formula, case, method, remark, "ε(+2/0) − E_VBM, a-InGaZn4O7 [eV]", "ε(0/-1) − E_VBM, a-InGaZn4O7 [eV]"
near-interface N_O in an a-HfO2/a-InGaZn4O7 stack, "d = 4.0 Å from interface 2 into a-InGaZn4O7, first shell 1 Ga / 2 Zn", DFT-r2SCAN, one site in one model; the glass itself may hold the carrier; not converged with the cell's size; the same calculation in HSE06 missed its lab check, 1.00, 1.28